Simulation summary

When the gas-phase dissociative electron attachment e⁻ + SiF2(SMe) → SiF(SMe)⁻ + F is calculated with PBE0-D3(BJ)//ωB97X-D3(BJ) (remark: not checked against measurements), the thermochemical threshold E_th(0 K) is 3.96 eV.
When the dissociative (e,2e) reaction of gas-phase FNO₂ leading to neutral FNO and the O⁺ ion is calculated with ωB97M-V//ωB97X-D3(BJ) (remark: not checked against measurements; unsure, as CCSD(T) disagrees), the thermochemical threshold E_th(0 K) is 16.65 eV.
When the gas-phase ion-pair formation e⁻ + SiMeF → SiMe⁺ + F⁻ + e⁻ is calculated with PBE0-D3(BJ)//ωB97X-D3(BJ) (remark: not checked against measurements), the thermochemical threshold E_th(0 K) is 9.98 eV.
We ran ωB97M-V//ωB97X-D3(BJ) on the gas-phase dissociative electron attachment e⁻ + InMe3(PH3) → InMe2(PH3)⁻ (as loosely held pieces) + CH3 (remark: not checked against measurements) and found that its thermochemical threshold E_th(0 K) is 1.67 eV.
We ran CCSD(T)//ωB97X-D3(BJ) on the gas-phase dissociative electron attachment e⁻ + AlH3(CO) → AlH2(CO)⁻ + H (remark: not checked against measurements; spin-contaminated) and found that its thermochemical threshold E_th(0 K) is 2.23 eV.
We ran PBE0-D3(BJ)//ωB97X-D3(BJ) on the gas-phase dissociative electron attachment e⁻ + Si(NH2)(OMe) → Si(NH2) + OCH3⁻ (remark: not checked against measurements) and found that its thermochemical threshold E_th(0 K) is 2.98 eV.
We ran ωB97M-V//ωB97X-D3(BJ) on the gas-phase dissociative ionization e⁻ + MnOF → MnF + O⁺ + 2 e⁻ (remark: not checked against measurements; unsure, as CCSD(T) disagrees; spin-contaminated) and found that its thermochemical threshold E_th(0 K) is 17.82 eV.
We ran ωB97M-V//ωB97X-D3(BJ) on the electron-induced heterolytic dissociation W(C₆H₆)(CO)₂ → W(CO)₂⁻ + C₆H₆⁺ in the gas phase (remark: not checked against measurements; spin-contaminated) and found that its thermochemical threshold E_th(0 K) is 11.07 eV.
We ran PBE0-D3(BJ)//ωB97X-D3(BJ) on the gas-phase ion-pair formation e⁻ + Hf(SMe)4 → Hf(SMe)3⁺ (rearranged) + SMe⁻ + e⁻ (remark: not checked against measurements) and found that its thermochemical threshold E_th(0 K) is 8.44 eV.
We ran r2SCAN-D4//ωB97X-D3(BJ) on the gas-phase dissociative ionization e⁻ + ZrCp(OH) → Zr(OH) + Cp⁺ + 2 e⁻ (remark: not checked against measurements) and found that its thermochemical threshold E_th(0 K) is 12.82 eV.
When the gas-phase dissociative electron attachment e⁻ + Si(NMe2)4 → Si(NMe2)3⁻ + NMe2 is calculated with ωB97M-V//ωB97X-D3(BJ) (remark: not checked against measurements), the thermochemical threshold E_th(0 K) is 3.18 eV.
We ran B2GP-PLYP-D3(BJ)//ωB97X-D3(BJ) on the gas-phase dissociative electron attachment e⁻ + SiMe2(NHSiMe3) → SiMe(NHSiMe3) + CH3⁻ (remark: not checked against measurements) and found that its thermochemical threshold E_th(0 K) is 2.18 eV.
When the ionizing electron–TaCl(OH) collision producing TaCl + OH⁺ + 2e in the gas phase is calculated with CCSD(T)//ωB97X-D3(BJ) (remark: not checked against measurements; includes a large, rough spin-orbit shift; a ground state's spin is unsure), the thermochemical threshold E_th(0 K) is 18.48 eV.
When dissociative electron attachment to gas-phase PCl₂Br yielding Br⁻ and PCl₂ is calculated with ωB97M-V//ωB97X-D3(BJ) (remark: not checked against measurements), the thermochemical threshold E_th(0 K) is -0.65 eV.
When the gas-phase dissociative ionization e⁻ + InMe3 → InMe2⁺ + CH3 + 2 e⁻ is calculated with r2SCAN-D4//ωB97X-D3(BJ) (remark: not checked against measurements), the thermochemical threshold E_th(0 K) is 8.31 eV.
When the dissociative (e,2e) reaction of gas-phase NbH₄ leading to neutral NbH₃ and the H⁺ ion is calculated with r2SCAN-D4//ωB97X-D3(BJ) (remark: not checked against measurements; a structure keeps a stray imaginary mode), the thermochemical threshold E_th(0 K) is 16.30 eV.